Computed values

Q: What does r²SCAN+rVV10 on rescaled r²SCAN geometries give for Ar migration by the interstitial mechanism in TaN (P-62m) (on the way Ar takes a site of N and pushes that atom out) (remark: not checked against measurements; the small cell strains the interstitial, raising its energy; the small cell strains the saddle, raising its energy; a lower path may have been missed)?
A: The migration barrier for 3D diffusion without ZPE correction is 3.73 eV and the activation energy for three-dimensional migration including r2SCAN zero-point energy is 3.71 eV.

Task: estimate the PBEsol on rescaled r²SCAN geometries result for migration of the F interstitial in Nb2N (No. 162) (remark: not checked against measurements; the barrier for three-dimensional diffusion is at rougher settings; one hop wasn't confirmed by a DFT saddle, so a barrier may be higher).
Answer: migration barrier for 3D diffusion without ZPE correction 1.38 eV and activation energy for three-dimensional migration including r2SCAN zero-point energy 1.36 eV

Task: estimate the RPBE on rescaled r²SCAN geometries result for C migration by the interstitial mechanism in Ag (Fm-3m) (remark: the same calculation in r2SCAN missed its lab check on diffusivities).
Answer: migration barrier for 3D diffusion without ZPE correction 0.82 eV and activation energy for three-dimensional migration including r2SCAN zero-point energy 0.80 eV

Task: estimate the r2SCAN result for migration of the I interstitial in Al3Ni2 (No. 164) (resting state: I_Al + kicked-out Al) (remark: not checked against measurements; the lowest interstitial has a host atom off its site, which may take a high barrier to reach; in the undisturbed crystal it would dissolve less, bind to vacancies much more strongly and perhaps move faster; reaching this path from the most stable site may cost more).
Answer: migration barrier for 3D diffusion without ZPE correction 1.55 eV and 3D migration energy barrier Em with zero-point correction 1.54 eV

Q: What does PBEsol on rescaled r²SCAN geometries give for C migration by the interstitial mechanism in TaSi2 (P6222) (remark: not checked against measurements)?
A: The migration barrier for 3D diffusion without ZPE correction is 0.75 eV and the activation energy for three-dimensional migration including r2SCAN zero-point energy is 0.71 eV.

Q: What does r²SCAN+rVV10 on rescaled r²SCAN geometries give for migration of the He interstitial in WN (No. 221) (remark: not checked against measurements; a lower path may have been missed)?
A: The migration barrier for 3D diffusion without ZPE correction is 5.36 eV and the activation energy for three-dimensional migration including r2SCAN zero-point energy is 5.32 eV.

Task: estimate the r2SCAN result for migration of the H interstitial in TaTiN2 (No. 141) (remark: not checked against measurements; the real crystal is probably full of vacancies, unlike this ideal one).
Answer: migration barrier for 3D diffusion without ZPE correction 1.02 eV and 3D migration energy barrier Em with zero-point correction 0.97 eV

Task: estimate the RPBE on rescaled r²SCAN geometries result for migration of the Ar interstitial in AlTi2C (No. 194) (path involves Al kick-out, forming Ar_Al) (remark: not checked against measurements; one hop wasn't confirmed by a DFT saddle, so a barrier may be higher; a lower path may have been missed).
Answer: migration barrier for 3D diffusion without ZPE correction 5.62 eV and activation energy for three-dimensional migration including r2SCAN zero-point energy 5.62 eV

Q: What does r2SCAN give for Ar migration by the interstitial mechanism in PtAl2 (Fm-3m) (at rest Ar takes a site of Pt and pushes that atom out) (remark: not checked against measurements; the lowest interstitial has a host atom off its site, which may take a high barrier to reach; in the undisturbed crystal it would dissolve less, bind to vacancies much more strongly and perhaps move faster; the saddle has a very soft mode, so its vibrations are rough; reaching this path from the most stable site may cost more)?
A: The 3D migration energy barrier Em with zero-point correction is 1.77 eV.

Q: What does r2SCAN give for migration of the He interstitial in Pd2Si (No. 189) (remark: not checked against measurements)?
A: The migration barrier for 3D diffusion without ZPE correction is 2.03 eV and the 3D migration energy barrier Em with zero-point correction is 2.03 eV.

Q: What does RPBE on rescaled r²SCAN geometries give for migration of the Br interstitial in ZrN (No. 225) (resting state: Br_N + kicked-out N) (remark: not checked against measurements; the small cell strains the interstitial, raising its energy; the small cell strains the saddle, raising its energy)?
A: The migration barrier for 3D diffusion without ZPE correction is 2.47 eV and the activation energy for three-dimensional migration including r2SCAN zero-point energy is 2.46 eV.

Q: What does PBEsol on rescaled r²SCAN geometries give for migration of the C interstitial in Ti5Si3 (No. 193) (remark: not checked against measurements; a lower path may have been missed)?
A: The migration barrier for 3D diffusion without ZPE correction is 3.85 eV and the activation energy for three-dimensional migration including r2SCAN zero-point energy is 3.83 eV.

Task: estimate the RPBE result for P migration by the interstitial mechanism in Co (Fm-3m) (ferromagnetic) (remark: not checked against measurements).
Answer: migration barrier for 3D diffusion without ZPE correction 0.99 eV and 3D migration energy barrier Em with zero-point correction 0.96 eV

Q: What does r2SCAN give for migration of the B interstitial in CoSi (No. 198) (remark: not checked against measurements)?
A: The migration barrier for 3D diffusion without ZPE correction is 1.62 eV and the 3D migration energy barrier Em with zero-point correction is 1.59 eV.

Q: What does PBEsol on rescaled r²SCAN geometries give for migration of the O interstitial in MoP (No. 187) (remark: not checked against measurements)?
A: The migration barrier for 3D diffusion without ZPE correction is 2.25 eV and the activation energy for three-dimensional migration including r2SCAN zero-point energy is 2.23 eV.

Task: estimate the r2SCAN result for migration of the He interstitial in WC (No. 187) (remark: not checked against measurements).
Answer: migration barrier for 3D diffusion without ZPE correction 2.06 eV and 3D migration energy barrier Em with zero-point correction 2.04 eV